crystal; space group; case; functional; remark; result
uncovered (0001) face of cobalt; -; "Ga atom (in ClGa; bonded to Cl, and to 3 Co of the surface) of reacted GaCl3 (split into ClGa (on Co) and 2 × Cl (on Co)), coverage 1.19 per nm²"; r²SCAN on r²SCAN+rVV10 geometries; other products may be lower; "Bader charge of Ga (ground state) 0.66 e; Bader charge of Ga (with the core hole, counting its charge) 0.55 e; adsorbate's gain of Bader electrons with the core hole (which overstates the charge transfer) 1.08"
gallium in place of an tantalum atom in amorphous TaB2; -; mean over sites; r²SCAN; a learned potential made the glass; "Bader charge of Ga 0.67 e; Bader volume of Ga 11.4 Å³; magnetic moment of Ga 0 μB; distance from Ga to its nearest atom 2.16 Å"
bixbyite In2O3; Ia-3; Ga on In's site next to W on In's site, charge +3, on the In site with 6 O at 2.13 to 2.23 Å, atom: Ga with 5 O at 1.89 to 2.07 Å, part of the defect; r²SCAN; -; Bader charge of Ga (ground state) 1.93 e
GaSb; -; Ga on the Sb site, charge -2, atom: Ga with 4 Ga at 2.42 to 2.43 Å, part of the defect; r²SCAN; -; "Bader charge of Ga (ground state) 0.02 e; change in the Bader charge of Ga (from the perfect crystal) -0.29 e"